Computed values

With r2SCAN shifted to the HSE06 gap, we obtain for Ba(XeF2)5(AsF6)2 in Fmmm an onset of direct absorption at 1 per μm of 5.41 eV, a theoretical onset above band gap of 0.79 eV, an onset of direct absorption at 10 per μm of 6.61 eV, a direct absorption at 589 nm of 0.00 per μm and an efficiency of an ideal solar cell 0.5 μm thick by direct absorption of 0.0 %.
Calculations on ZnVF6 in C2/m with r2SCAN+U shifted to the HSE06 gap yield an onset of direct absorption at 1 per μm of 3.40 eV, a theoretical onset above band gap of 0.06 eV, an onset of direct absorption at 10 per μm of 6.12 eV, a direct absorption at 589 nm of 0.00 per μm and an efficiency of an ideal solar cell 0.5 μm thick by direct absorption of 0.8 %.
With r2SCAN shifted to the HSE06 gap, we obtain for Li3Mg2NpO6 in C2/m an onset of direct absorption at 1 per μm of 3.19 eV, a theoretical onset above band gap of 0.02 eV, an onset of direct absorption at 10 per μm of 5.92 eV, a direct absorption at 589 nm of 0.00 per μm and an efficiency of an ideal solar cell 0.5 μm thick by direct absorption of 1.4 %.
Calculations on CoCrO3 in R-3 with r2SCAN+U shifted to the HSE06 gap yield an onset of direct absorption at 1 per μm of 3.86 eV, a theoretical onset above band gap of 0.03 eV, an onset of direct absorption at 10 per μm of 3.99 eV, a direct absorption at 589 nm of 0.00 per μm and an efficiency of an ideal solar cell 0.5 μm thick by direct absorption of 0.1 %.
Calculations on C13H11CdNO7 in P-1 with r2SCAN+rVV10 shifted to the HSE06 gap yield an onset of direct absorption at 1 per μm of 3.95 eV, a theoretical onset above band gap of 0.03 eV, an onset of direct absorption at 10 per μm of 4.04 eV, a direct absorption at 589 nm of 0.00 per μm and an efficiency of an ideal solar cell 0.5 μm thick by direct absorption of 0.0 %.
With r2SCAN+rVV10 shifted to the HSE06 gap, we obtain for KNa2SmI6 in R3 (remark: 4f levels left out) an onset of direct absorption at 1 per μm of 4.46 eV, a theoretical onset above band gap of 0.07 eV, an onset of direct absorption at 10 per μm of 4.48 eV, a direct absorption at 589 nm of 0.00 per μm and an efficiency of an ideal solar cell 0.5 μm thick by direct absorption of 0.0 %.
Calculations on NaLiPu2Br8 in P2/m with r2SCAN+rVV10 shifted to the HSE06 gap yield an onset of direct absorption at 1 per μm of 3.92 eV, a theoretical onset above band gap of 0.48 eV, an onset of direct absorption at 10 per μm of 5.37 eV, a direct absorption at 589 nm of 0.00 per μm and an efficiency of an ideal solar cell 0.5 μm thick by direct absorption of 0.3 %.
With r2SCAN shifted to the HSE06 gap, we obtain for YGe2TaO8 in I-4m2 an onset of direct absorption at 1 per μm of 5.65 eV, a theoretical onset above band gap of 0.29 eV, an onset of direct absorption at 10 per μm of 5.78 eV, a direct absorption at 589 nm of 0.00 per μm and an efficiency of an ideal solar cell 0.5 μm thick by direct absorption of 0.0 %.
With r2SCAN shifted to the HSE06 gap, we obtain for DyTiO3Cl in C2/m (remark: 4f levels left out) an onset of direct absorption at 1 per μm of 4.95 eV, a theoretical onset above band gap of 0.03 eV, an onset of direct absorption at 10 per μm of 5.39 eV, a direct absorption at 589 nm of 0.00 per μm and an efficiency of an ideal solar cell 0.5 μm thick by direct absorption of 0.0 %.
With r2SCAN shifted to the HSE06 gap, we obtain for YAcF6 in P4_2/m an onset of direct absorption at 1 per μm of 9.26 eV, a theoretical onset above band gap of 0.06 eV, an onset of direct absorption at 10 per μm of 10.04 eV, a direct absorption at 589 nm of 0.00 per μm and an efficiency of an ideal solar cell 0.5 μm thick by direct absorption of 0.0 %.
Calculations on C8H12Ag2FeN4O2S2 in P2_1/c with r2SCAN+rVV10 shifted to the HSE06 gap yield an onset of direct absorption at 1 per μm of 3.27 eV, a theoretical onset above band gap of 0.11 eV, an onset of direct absorption at 10 per μm of 3.56 eV, a direct absorption at 589 nm of 0.00 per μm and an efficiency of an ideal solar cell 0.5 μm thick by direct absorption of 2.4 %.
With r2SCAN shifted to the HSE06 gap, we obtain for Cs2BaP2O6 in R-3m an onset of direct absorption at 1 per μm of 6.56 eV, a theoretical onset above band gap of 0.52 eV, an onset of direct absorption at 10 per μm of 6.91 eV, a direct absorption at 589 nm of 0.00 per μm and an efficiency of an ideal solar cell 0.5 μm thick by direct absorption of 0.0 %.
Calculations on KZn2AcF8 in I-4 with r2SCAN shifted to the HSE06 gap yield an onset of direct absorption at 1 per μm of 7.73 eV, a theoretical onset above band gap of 0.14 eV, an onset of direct absorption at 10 per μm of 8.60 eV, a direct absorption at 589 nm of 0.00 per μm and an efficiency of an ideal solar cell 0.5 μm thick by direct absorption of 0.0 %.
With r2SCAN+rVV10 shifted to the HSE06 gap, we obtain for C4H5O2N3 in P2_1 an onset of direct absorption at 1 per μm of 4.74 eV, a theoretical onset above band gap of 0.00 eV, an onset of direct absorption at 10 per μm of 5.13 eV, a direct absorption at 589 nm of 0.00 per μm and an efficiency of an ideal solar cell 0.5 μm thick by direct absorption of 0.0 %.
Calculations on Cd3SeF4 in Cc with r2SCAN shifted to the HSE06 gap yield an onset of direct absorption at 1 per μm of 3.33 eV, a theoretical onset above band gap of 0.46 eV, an onset of direct absorption at 10 per μm of 4.00 eV, a direct absorption at 589 nm of 0.00 per μm and an efficiency of an ideal solar cell 0.5 μm thick by direct absorption of 2.6 %.
Calculations on BaZnOS in Cmcm with r2SCAN shifted to the HSE06 gap yield an onset of direct absorption at 1 per μm of 4.04 eV, a theoretical onset above band gap of 0.63 eV, an onset of direct absorption at 10 per μm of 4.63 eV, a direct absorption at 589 nm of 0.00 per μm and an efficiency of an ideal solar cell 0.5 μm thick by direct absorption of 0.2 %.
With r2SCAN shifted to the HSE06 gap, we obtain for Cs4Cd3F10 in I4/mmm an onset of direct absorption at 1 per μm of 6.85 eV, a theoretical onset above band gap of 1.21 eV, an onset of direct absorption at 10 per μm of 7.55 eV, a direct absorption at 589 nm of 0.00 per μm and an efficiency of an ideal solar cell 0.5 μm thick by direct absorption of 0.0 %.
With r2SCAN shifted to the HSE06 gap, we obtain for BaHfWN4 in P2_1/m an onset of direct absorption at 1 per μm of 3.06 eV, a theoretical onset above band gap of 0.03 eV, an onset of direct absorption at 10 per μm of 3.88 eV, a direct absorption at 589 nm of 0.00 per μm and an efficiency of an ideal solar cell 0.5 μm thick by direct absorption of 3.2 %.
Calculations on C24H22CuN4O8 in P-1 with r2SCAN+rVV10 shifted to the HSE06 gap yield an onset of direct absorption at 1 per μm of 4.96 eV, a theoretical onset above band gap of 1.03 eV, an onset of direct absorption at 10 per μm of 5.57 eV, a direct absorption at 589 nm of 0.00 per μm and an efficiency of an ideal solar cell 0.5 μm thick by direct absorption of 0.0 %.
With r2SCAN shifted to the HSE06 gap, we obtain for KCu2(SO4)2(OH)·H2O in Cm an onset of direct absorption at 1 per μm of 4.22 eV, a theoretical onset above band gap of 0.05 eV, an onset of direct absorption at 10 per μm of 4.27 eV, a direct absorption at 589 nm of 0.00 per μm and an efficiency of an ideal solar cell 0.5 μm thick by direct absorption of 0.0 %.
With r2SCAN+rVV10 shifted to the HSE06 gap, we obtain for C10H15Cl2N3Zn in P-1 an onset of direct absorption at 1 per μm of 3.81 eV, a theoretical onset above band gap of 0.11 eV, an onset of direct absorption at 10 per μm of 4.35 eV, a direct absorption at 589 nm of 0.00 per μm and an efficiency of an ideal solar cell 0.5 μm thick by direct absorption of 0.3 %.
Calculations on TlNdMo2O8 in P4/nnc with r2SCAN shifted to the HSE06 gap (remark: 4f levels left out) yield an onset of direct absorption at 1 per μm of 4.68 eV, a theoretical onset above band gap of 0.08 eV, an onset of direct absorption at 10 per μm of 5.00 eV, a direct absorption at 589 nm of 0.00 per μm and an efficiency of an ideal solar cell 0.5 μm thick by direct absorption of 0.0 %.
Calculations on YNbO2(SeO3)2 in Cmce with r2SCAN shifted to the HSE06 gap yield an onset of direct absorption at 1 per μm of 4.62 eV, a theoretical onset above band gap of 0.79 eV, an onset of direct absorption at 10 per μm of 4.96 eV, a direct absorption at 589 nm of 0.00 per μm and an efficiency of an ideal solar cell 0.5 μm thick by direct absorption of 0.0 %.
Calculations on BaFeBP2O9 in P-1 with r2SCAN+U shifted to the HSE06 gap yield an onset of direct absorption at 1 per μm of 4.15 eV, a theoretical onset above band gap of 0.11 eV, an onset of direct absorption at 10 per μm of 4.30 eV, a direct absorption at 589 nm of 0.00 per μm and an efficiency of an ideal solar cell 0.5 μm thick by direct absorption of 0.0 %.
Calculations on K2Li(NH2)3 in P4_2/m with r2SCAN shifted to the HSE06 gap yield an onset of direct absorption at 1 per μm of 3.79 eV, a theoretical onset above band gap of 0.17 eV, an onset of direct absorption at 10 per μm of 6.10 eV, a direct absorption at 589 nm of 0.00 per μm and an efficiency of an ideal solar cell 0.5 μm thick by direct absorption of 0.3 %.
With r2SCAN+rVV10 shifted to the HSE06 gap, we obtain for Rb2ThI5Cl in I4mm an onset of direct absorption at 1 per μm of 3.94 eV, a theoretical onset above band gap of 0.23 eV, an onset of direct absorption at 10 per μm of 4.16 eV, a direct absorption at 589 nm of 0.00 per μm and an efficiency of an ideal solar cell 0.5 μm thick by direct absorption of 0.1 %.
With r2SCAN+U+rVV10 shifted to the HSE06 gap, we obtain for CsCdMnCl5 in C2/c an onset of direct absorption at 1 per μm of 4.66 eV, a theoretical onset above band gap of 0.21 eV, an onset of direct absorption at 10 per μm of 5.82 eV, a direct absorption at 589 nm of 0.00 per μm and an efficiency of an ideal solar cell 0.5 μm thick by direct absorption of 0.0 %.
Calculations on C11H14Cl2O in P21 with r2SCAN+rVV10 shifted to the HSE06 gap yield an onset of direct absorption at 1 per μm of 4.69 eV, a theoretical onset above band gap of 0.05 eV, an onset of direct absorption at 10 per μm of 5.09 eV, a direct absorption at 589 nm of 0.00 per μm and an efficiency of an ideal solar cell 0.5 μm thick by direct absorption of 0.0 %.
Calculations on triclinic CoV2O6 with r2SCAN+U shifted to the HSE06 gap yield an onset of direct absorption at 1 per μm of 2.88 eV, a theoretical onset above band gap of 0.21 eV, an onset of direct absorption at 10 per μm of 3.27 eV, a direct absorption at 589 nm of 0.00 per μm and an efficiency of an ideal solar cell 0.5 μm thick by direct absorption of 5.5 %.
Calculations on BiNF3 in C2/c with r2SCAN shifted to the HSE06 gap yield an onset of direct absorption at 1 per μm of 6.64 eV, a theoretical onset above band gap of 0.08 eV, an onset of direct absorption at 10 per μm of 6.80 eV, a direct absorption at 589 nm of 0.00 per μm and an efficiency of an ideal solar cell 0.5 μm thick by direct absorption of 0.0 %.
With r2SCAN shifted to the HSE06 gap, we obtain for BaSrCe2O6 in P2_1/m an onset of direct absorption at 1 per μm of 4.42 eV, a theoretical onset above band gap of 0.25 eV, an onset of direct absorption at 10 per μm of 4.61 eV, a direct absorption at 589 nm of 0.00 per μm and an efficiency of an ideal solar cell 0.5 μm thick by direct absorption of 0.0 %.
With r2SCAN shifted to the HSE06 gap, we obtain for Y6MgSi2S14 in P3 an onset of direct absorption at 1 per μm of 3.48 eV, a theoretical onset above band gap of 0.39 eV, an onset of direct absorption at 10 per μm of 3.81 eV, a direct absorption at 589 nm of 0.00 per μm and an efficiency of an ideal solar cell 0.5 μm thick by direct absorption of 1.6 %.